DFT results

crystal, space group, case, method, remark, result
tetragonal Zn7CuC2, "P4/mmm, #123", on the lattice of CuMn7C2, DFT-LDA, -, mean nearest-neighbor separation 1.996 Å; average Zn-site bond length (first coordination sphere) 2.388 Å
L12 GaFe3, -, "+3% uniaxial strain along [001], other dimensions held", DFT (PBEsol), -, mean nearest-neighbor separation 2.548 Å; shortest Ga–neighbor distance in the first coordination shell 2.548 Å; maximum first-shell Ga–neighbour separation r_max 2.586 Å
ottemannite ditin trisulfide, -, +1.5% shear strain between [010] and [001], rev-vdW-DF2, -, mean nearest-neighbor separation 2.584 Å; shortest S–neighbor distance in the first coordination shell 2.524 Å; maximum first-shell S–neighbour separation r_max 2.795 Å
θ-Al2O3, C2/m, "+4.5% uniaxial strain along [010], other dimensions held", DFT (PBE), -, mean nearest-neighbor separation 1.817 Å; shortest Al–neighbor distance in the first coordination shell 1.779 Å; maximum first-shell Al–neighbour separation r_max 2.093 Å
tetragonal zirconium(IV) silicate, "P4/nbm, #125", +3% shear strain between [100] and [001], r2SCAN meta-GGA, -, mean nearest-neighbor separation 1.748 Å; shortest Si–neighbor distance in the first coordination shell 1.657 Å; maximum first-shell Si–neighbour separation r_max 1.665 Å
orthorhombic TiLa2O5, "Pnma, #62", "-3% uniaxial strain along [100], other dimensions held", DFT (PBE), -, mean nearest-neighbor separation 2.070 Å; shortest La–neighbor distance in the first coordination shell 2.376 Å; maximum first-shell La–neighbour separation r_max 2.587 Å
hexagonal SnCu3, "P-6m2, #187", on the lattice of Au3Sn, DFT-LDA, -, mean nearest-neighbor separation 2.633 Å; average Cu-site bond length (12 nearest neighbors) 2.896 Å
cubic yttrium dodecaboride, "Fm-3m, #225", on the lattice of ZrB12, DFT (PBEsol), -, mean nearest-neighbor separation 1.770 Å; average Y-site bond length (24 nearest neighbors) 2.737 Å
cubic Mn2MgSe4, "Fd-3m, #227", on the lattice of MgMn2S4, DFT-LDA, -, mean nearest-neighbor separation 2.323 Å; average Se-site bond length (4 nearest neighbors) 2.324 Å
tetragonal CrZrN2, "P4/mmm, #123", on the lattice of ZrTiN2, DFT (PBEsol), -, mean nearest-neighbor separation 2.203 Å; average Cr-site bond length (6 nearest neighbors) 2.204 Å
ZnGeBr5Cl, -, sheet, DFT (PBEsol), -, mean nearest-neighbor separation 2.447 Å; distance between the outermost atomic planes 2.950 Å; lattice parameter a 6.336 Å; lattice parameter b 6.341 Å; average Zn-site bond length (6 nearest neighbors) 2.561 Å
orthorhombic Ni2FeMn, "Pmmm, #47", +2.4% shear strain between [010] and [001], DFT (PBEsol), not the ground state, mean nearest-neighbor separation 2.442 Å; shortest Fe–neighbor distance in the first coordination shell 2.442 Å; maximum first-shell Fe–neighbour separation r_max 2.500 Å
trigonal CoFeMn, "P3m1, #156", "+2.4% uniaxial strain along [11-20], other dimensions held", DFT (PBEsol), doubtful, mean nearest-neighbor separation 2.407 Å; shortest Fe–neighbor distance in the first coordination shell 2.397 Å; maximum first-shell Fe–neighbour separation r_max 2.478 Å
trigonal SnZnAu2O4, "P-3m1, #164", -, DFT-LDA, doubtful, mean nearest-neighbor separation 2.042 Å; lattice parameter c 12.40 Å
monoclinic GeSiO4, "P21/c, #14", "+1.5% uniaxial strain along [001], other dimensions held", DFT (PBEsol), -, mean nearest-neighbor separation 1.795 Å; shortest Si–neighbor distance in the first coordination shell 1.760 Å; maximum first-shell Si–neighbour separation r_max 1.855 Å
tetragonal Ti2CaSrO6, "I-42m, #121", +1.5% shear strain between [100] and [001], DFT (PBEsol), -, mean nearest-neighbor separation 2.020 Å; shortest Ca–neighbor distance in the first coordination shell 2.424 Å; maximum first-shell Ca–neighbour separation r_max 2.968 Å
As2Sb2S3Te3, -, sheet, DFT (PBEsol), -, mean nearest-neighbor separation 2.665 Å; distance between the outermost atomic planes 7.188 Å; lattice parameter a 3.915 Å; lattice parameter b 6.778 Å; average As-site bond length (6 nearest neighbors) 2.745 Å
tetragonal strontium aluminum niobate, "P4/mmm, #123", on the lattice of Sr2RuNbO6, DFT (PBEsol), -, mean nearest-neighbor separation 2.141 Å; average Al-site bond length (6 nearest neighbors) 1.979 Å
orthorhombic indium(II) selenide, "Pnnm, #58", on the lattice of InS, DFT (PBE), -, mean nearest-neighbor separation 2.628 Å; average Se-site bond length (3 nearest neighbors) 2.667 Å
trigonal CrTi2N3, "P-3m1, #164", +6.75% shear strain between [1-100] and [0001], r2SCAN meta-GGA, -, mean nearest-neighbor separation 2.068 Å; shortest Ti–neighbor distance in the first coordination shell 2.083 Å; maximum first-shell Ti–neighbour separation r_max 2.231 Å
Nb3V2CN4, Amm2, "+4.5% biaxial strain in the (010) plane, other dimensions held", r2SCAN meta-GGA, -, mean nearest-neighbor separation 2.227 Å; shortest Nb–neighbor distance in the first coordination shell 2.232 Å; maximum first-shell Nb–neighbour separation r_max 2.312 Å
L10 PtPd, P4/mmm, "-1.5% biaxial strain in the (001) plane, other dimensions held", DFT (PBEsol), -, mean nearest-neighbor separation 2.710 Å; shortest Pt–neighbor distance in the first coordination shell 2.710 Å; maximum first-shell Pt–neighbour separation r_max 2.734 Å
Pt3SSe5, -, sheet, DFT (PBE), -, mean nearest-neighbor separation 2.480 Å; distance between the outermost atomic planes 2.646 Å; lattice parameter a 6.437 Å; average Pt-site bond length (6 nearest neighbors) 2.508 Å
rhombohedral ZnSnTe2, "R-3m, #166", on the lattice of PbZnTe2, DFT (PBEsol), -, mean nearest-neighbor separation 2.969 Å; average Sn-site bond length (6 nearest neighbors) 3.145 Å